individual Pt atom on a free-standing 1H-MoTe2 monolayer in which O occupies one Te site of the upper Te plane, at the site of strongest binding / r²SCAN+rVV10 / height above the sheet's mid-plane -0.59 Å / Bader charge of Pt -0.68 e / Hirshfeld moment of Pt 0.00 μB / net spin moment 0 μB / shortest Pt-Te distance 2.59 Å / shortest Pt-Mo distance 2.62 Å
W (Im-3m), oxygen diffusing interstitially / r²SCAN (remark: this method missed its lab check on diffusivities) / migration barrier for diffusion in three dimensions (without zero-point energy) 0.15 eV / migration barrier for diffusion in three dimensions (with zero-point energy) 0.12 eV
CH2CHCH2 adsorbed on PtSi(011) with Si termination (axes b < a < c), surface cell area 1.58 nm² / optB88-vdW//rev-vdW-DF2 (remark: not checked against measurements) / mean formation energy per adsorbate (0.6 per nm², against CH4(g) and H2(g)) 1.76 eV / mean formation energy per adsorbate (1.9 per nm², against CH4(g) and H2(g)) 1.78 eV / mean formation energy per adsorbate (2.5 per nm², against CH4(g) and H2(g)) 1.81 eV / mean formation energy per adsorbate (3.2 per nm², against CH4(g) and H2(g)) 1.89 eV / mean formation energy per adsorbate (3.8 per nm², against CH4(g) and H2(g)) 1.93 eV / mean formation energy per adsorbate (5.1 per nm², against CH4(g) and H2(g)) 2.01 eV
β-Si3N4 (P63/m), (V_Si + H_i) complex, charge -3, Cs symmetry, local vibrational mode: the 2nd highest of 2 found about its light atoms, a bend or wag of H across its bond to N / r²SCAN / share of the mode's kinetic energy (on the defect's H) 0.54 / share of the mode's kinetic energy (on an N 1.03 Å from the defect's H) 0.34 / angle of the motion from the c axis (for the defect's H) 90 degrees
hydrogen-passivated silicon (110) surface outside the reaction site, reaction PH2C(CH3)3(g) → PH2* + C(CH3)3* (dissociative adsorption) at two bonded surface atoms (bare Si and bare Si), 1.25 nm² surface cell / RPBE//r²SCAN+rVV10 (remark: not checked against measurements) / reaction energy (from the separated reactants to the product) -0.54 eV
Ruddlesden-Popper phase Ca3Zr2O7, Cmc2_1 (No. 36), relaxed to zero stress, a ≤ b along the ideal RP parent axes / LDA (remark: the same calculation in PBEsol on the r2SCAN+rVV10 structure missed its lab check) / optical permittivity along a 4.42 / optical permittivity along b 4.42 / optical permittivity along c 4.31
fluorinated silicate glass (SiOF) containing 7 at.% F (Si36F8O68 cell), reaction Si-F + HF → Si-F + HF of one molecule with one Si-F bond, single 1.58 Å bond chosen as typical, d(Si–F) = 1.58 Å and d(Si–O) = 1.60, 1.61, 1.61 Å at the attacked Si, leaving F coordinated to 1 Si / rev-vdW-DF2 on r²SCAN+rVV10 geometries (remark: barely checked against measurements; the glass is a bond-switching model; probably about 0.2 eV too low, to judge by coupled cluster on molecules) / transition-state energy (relative to the free gas and the empty glass) 1.15 eV / activation barrier (from the molecule's lowest state beside the bond) 1.50 eV
reaction Mo(N(CH3)2)4* → Mo(N(CH3)2)3* + N(CH3)2* on Mo(111) / RPBE//rev-vdW-DF2 (remark: this method puts whole depositions too far uphill) / reaction energy (each species adsorbed separately) -3.34 eV
gaseous Mo(Me-amd), name: (N,N'-dimethylacetamidinato)molybdenum / binary-encounter-Bethe (BEB) theory on Hartree-Fock orbitals with an ωB97M-V threshold (remark: not checked against measurements; Hartree-Fock's electronic state may differ from DFT's) / total electron-impact ionization cross section at 50 eV 18.8 Å² / total electron-impact ionization cross section at 70 eV 19.7 Å² / total electron-impact ionization cross section at 100 eV 19.1 Å² / total electron-impact ionization cross section at 200 eV 15.2 Å² / total electron-impact ionization cross section at 500 eV 8.94 Å² / total electron-impact ionization cross section at 1000 eV 5.43 Å²
decomposition of chemisorbed or physisorbed CHNH to surface-bound HCN and H on Co/Si-terminated CoSi2(110) / rev-vdW-DF2 / N-H distance in the transition state (breaking bond) 1.48 Å / magnitude of the transition state's imaginary frequency (rigid slab) 1090 cm-1 / net Bader charge on the adsorbate in the transition state -1.33 e / zero-point correction to the forward barrier -0.23 eV
gas-phase dissociative ionization e⁻ + 2-C5F8 → CF3CF2CCCF2⁺ + F + 2 e⁻, parent molecule: octafluoro-2-pentyne / B2GP-PLYP-D3(BJ)//ωB97X-D3(BJ) (remark: this method's mean absolute error is over its lab check's limit) / thermochemical threshold energy at 0 K 13.39 eV
CH3CH2CH3/Ir(211) / rev-vdW-DF2 (remark: this method missed its lab check on binding energies) / harmonic free energy of adsorption at 10 Pa (200 °C) 0.54 eV / harmonic free energy of adsorption at 10 Pa (300 °C) 0.77 eV / harmonic free energy of adsorption at 10 Pa (400 °C) 0.99 eV
borophosphosilicate glass with three B and two P to 14 Si (modelled as Si28B6P4O75), reaction Si-O + NH3 → Si-NH2 + H-O of one molecule with one Si-O bond, at one 1.66 Å bond picked for a low transition state, with the attacked Si bonded to 4 O, and the leaving O to 1 P and 1 Si at an angle of 123° to the bond / transition-state theory on r²SCAN+rVV10 (remark: not checked against measurements; the glass is a bond-switching model; other bonds change too; may be several orders of magnitude too high; includes a lasting rearrangement of the glass; no tunnelling or back reaction) / log10 of the rate per bond in s⁻¹ (in equilibrium with the gas at 1 bar, 25 °C) 0.2
RuAl (Pm-3m), free-standing (110) nanofilm (thickness 1.05 nm), slab of 5 atomic layers, ordered F adlayer (7.9 atoms/nm²) on the top surface / r²SCAN (remark: magnetic here, unlike the bulk, perhaps spuriously) / relaxed interlayer spacing (layers 1 and 2 from the top) 2.092 Å / relaxed interlayer spacing (layers 2 and 3 from the top) 2.099 Å / relaxed interlayer spacing (layers 3 and 4 from the top) 2.111 Å
single Ag atom on freestanding 1T-SnS2 monolayer with one S vacancy in the top S layer, at the saddle point for penetration through the sheet / r²SCAN+rVV10 / height above the sheet's mid-plane 0.41 Å / Bader charge of Ag 0.03 e / Hirshfeld moment of Ag 0.11 μB / net spin moment 1 μB / shortest Ag-Sn distance 2.54 Å / shortest Ag-S distance 2.67 Å
(2×1)-reconstructed Si0.5Ge0.5(100) surface with each dimer atom terminated by one chlorine atom, etch step (*Ge)(*Si)GeCl2 + Cl2(g) → (*Si)GeCl3 + *GeCl (Cl2 breaking the Ge-Ge back bond; once the site has reacted with 1 Cl2), at the Ge that starts bonded to Cl at 2.18, Cl at 2.27, Si at 2.44 and Ge at 2.52 Å, whose 2.52 Å bond breaks, 1.22 nm² cell / rev-vdW-DF2//r²SCAN+rVV10 (remark: not checked against measurements; includes the strain of a crowded layer; one random arrangement of the alloy) / adsorption energy before reaction (negative if bound) -0.01 eV / reaction energy (from the separated reactants to the product) -1.68 eV
amorphous InGaZnO_x (In/Ga/Zn molar ratio 2/1/1), O atom (bonded to 3 In; 3.85 Å from the defect) at an O vacancy (charge 0; the missing O was bonded to 2 In and 1 Ga; nearest metals In at 1.6 Å, In at 1.8 Å, In at 2.7 Å, Ga at 2.8 Å and Ga at 3.4 Å) / r²SCAN (remark: not checked against measurements; a learned potential made the glass; with the core hole its sign may differ) / initial-state O 1s binding-energy shift (relative to its element's mean in the defect-free film) -0.74 eV / initial-state O 1s binding-energy shift (relative to the same atom without the defect) -0.14 eV
amorphous-phase InGaZnO4, O atom (neighbours Ga at 1.85 Å (which has 4 O), Ga at 1.95 Å (5 O), Ga at 2.14 Å (6 O), In at 2.17 Å (6 O)), non-defective cell, melt-quench realization 5, spectrum broadened by 1 eV, photon energies calibrated using the experimental ZnO peak / LAK with a full core hole on r²SCAN geometries (remark: not checked against measurements; a learned potential made the glass) / peak cross-section of the O K-edge absorption (1st of 3 peaks) 1.17 Mb / peak cross-section of the O K-edge absorption (2nd of 3 peaks) 0.98 Mb / peak cross-section of the O K-edge absorption (3rd of 3 peaks) 0.72 Mb
S at the Rh/α-Al2O3 coincidence phase boundary, (111) plane of Rh against the Al-terminated (0001) plane of α-Al2O3, A = 0.75 nm² per solute, coincidence lattice of 3:1 surface meshes, azimuthal rotation 30°, Al2O3 strained by -2.2% and -2.2% / r²SCAN (remark: not checked against measurements; an idealized interface, with no sites tried inside the Al2O3; the cell's two interfaces act on each other across the thin layer; the host has moments that may be an artifact) / segregation energy from a substitutional site in bulk Rh (negative if bound) (most stable site) -1.15 eV
CCHCHCHCH ring adsorbed on Rh(111) / r²SCAN+rVV10//rev-vdW-DF2 (remark: the same calculation in rev-vdW-DF2 missed its lab check; the slab's lower magnetic state isn't used) / formation energy (against CH4(g) and H2(g)) 5.31 eV
As substituting for Si at the coincidence interface of C54 TiSi2(001) with two sheets of graphene, substituting on the most compressed Si site, one solute atom per 0.59 nm², matched at 1:4 surface cells, rotated by 0.1°, graphene strained by -2.8% and -3.4%, with a the shortest axis and c the longest / r²SCAN+rVV10 (remark: not checked against measurements; an idealized interface, with no sites tried inside the graphene) / segregation energy from a substitutional site in bulk TiSi2 (negative if bound) 0.30 eV
180° DW on (110) in tetragonal PbTiO3, -1% biaxial strain, ⊥ P_s / HSE06 on r²SCAN+rVV10 geometries (remark: not checked against measurements) / computed band gap (of a single domain, on the supercell's k-mesh) 2.95 eV / computed band gap (with the walls, on the supercell's k-mesh) 2.95 eV / valence band edge relative to a single domain's -0.05 eV / conduction band edge relative to a single domain's -0.04 eV
perovskite CaTiO3, (001) film at +3% biaxial strain, space group Pmn21 / PBEsol (remark: not checked against measurements) / lowest zone-center optical phonon (20-atom cell, no LO-TO splitting) 114 cm-1 / highest zone-center optical phonon (20-atom cell, no LO-TO splitting) 787 cm-1
amorphous SiO2 surface with an OH density of 4.1 nm⁻², reaction O-H* + HfCp2Me2 → O-Hf(C5H5)2Me* + CH4 (HfCp2Me2 = bis(cyclopentadienyl)dimethylhafnium) at a full inhibitor layer of acetic acid (bound by AcOH + OH* → C2H3O2* + H2O; 3.4 per nm²), 1.45 nm² supercell / optB88-vdW//r²SCAN+rVV10 (remark: not checked against measurements; one patch of a glass that a learned potential made; the slab has a lower form) / transition-state energy (relative to the separated reactants) 0.63 eV / activation barrier (from the adsorbed state) 1.65 eV / shift of the transition-state energy by the inhibitor (inhibited less uninhibited surface, each at its best site) 1.68 eV
gas-phase reaction [ZnMe(OAc)]2 → 2 ZnMe(OAc) / CCSD(T)//PBE0-D3(BJ) (remark: not checked against measurements) / dissociation enthalpy at 298 K 90.7 kJ/mol
corundum (Al2O3), point defect Cu_i, +1 charge state, 1 × 10²⁰ defects per cm³, excluding phonon scattering by free carriers / r²SCAN + T-matrix and Boltzmann transport (remark: this method missed its lab check on dopants that give free carriers; the defect's scattering is probably a little low; rough, as an atom is too loosely held to be harmonic) / mean phonon-defect scattering rate from the force-constant change alone (2 THz) 0.82 ns⁻¹ / mean phonon-defect scattering rate from the force-constant change alone (3 THz) 5.0 ns⁻¹ / mean phonon-defect scattering rate from the force-constant change alone (4 THz) 53 ns⁻¹ / mean phonon-defect scattering rate from the force-constant change alone (6 THz) 96 ns⁻¹ / mean phonon-defect scattering rate from the force-constant change alone (8 THz) 140 ns⁻¹ / mean phonon-defect scattering rate from the force-constant change alone (12 THz) 150 ns⁻¹
gas-phase dissociative ionization e⁻ + GaCl3(thf) → GaCl3 + THF⁺ + 2 e⁻, thf: tetrahydrofuran / B2GP-PLYP-D3(BJ)//ωB97X-D3(BJ) (remark: not checked against measurements) / thermochemical threshold energy at 0 K 10.63 eV
clean Cu(111), ordered monolayer of the carboxylic acid C13H23F3O2 (R-COOH → RCOO* + ½ H2, R = 12,12,12-trifluorododecyl), molecules packed at 4.55 per nm², 1 to a cell / BEEF-vdW on rev-vdW-DF2 geometries (remark: not checked against measurements) / reaction energy per molecule (from the uncoated surface and the gas, negative if favourable) -1.12 eV / work function of the uncoated surface 4.98 eV
a-Ga-Zn-O (cation ratio Ga:Zn = 1:1), Ga atom (neighbours O at 1.83, 1.91, 1.92 and 1.95 Å; nearest metal Zn at 2.78 Å; 1.81 Å from the defect) at an O vacancy (charge +1; the missing O was bonded to 2 Ga and 2 Zn; nearest metals Ga at 1.8 Å, Ga at 1.8 Å, Zn at 2.3 Å, Zn at 2.4 Å and Zn at 3.5 Å) / HSE06 on r²SCAN geometries (remark: not checked against measurements; a learned potential made the glass; this method's Ga and In couplings were 30 to 70% too small in two measured radicals; the isotropic part lacks core polarization; this form is never the stable one in HSE06) / isotropic ⁶⁹Ga hyperfine coupling 162 MHz / principal ⁶⁹Ga hyperfine value (smallest in size) 150 MHz / principal ⁶⁹Ga hyperfine value (middle in size) 153 MHz / principal ⁶⁹Ga hyperfine value (largest in size) 184 MHz
PtAl (P213), isolated [110] wire in vacuum, 0.46 nm in diameter,, 8 atoms per unit cell, composition Al4Pt4 / PBEsol on rescaled r²SCAN geometries (remark: not checked against measurements; partly reconstructed from the ideal cut) / excess energy over the bulk crystal (0 K) 1.673 eV/atom / excess energy per nominal surface area (0 K) 2.15 J/m²
reaction H2O* + O* → 2 OH* on Si-terminated tetragonal MoSi2(112) precovered with 14.5 O per nm², surface cell area 1.24 nm² / RPBE//rev-vdW-DF2 (remark: the surface itself rearranges; the layer rearranges into a lower form than its reference; the layer has a lower arrangement that the search missed; may include a further rebuilding of the surface) / reverse activation barrier from the separately adsorbed products 0.16 eV
hydroxylated m-ZrO2(-111) slab carrying 4.5 bridging OH per nm², reaction [C5H13O2Si]* + Hf(NMe2)4 → NMe2* + [C5H13O2Si]Hf(NMe2)3* (Hf(NMe2)4 = tetrakis(dimethylamido)hafnium) at a full inhibitor layer of trimethoxy(propyl)silane (bound by Si(nPr)(OMe)3 + H* → SiC5H13O2* + CH4O; 2.3 per nm²), 1.33 nm² supercell / r²SCAN+rVV10 (remark: not checked against measurements; from a constrained structure, not a true saddle) / transition-state energy (relative to the separated reactants) 3.14 eV / activation barrier (from the adsorbed state) 3.81 eV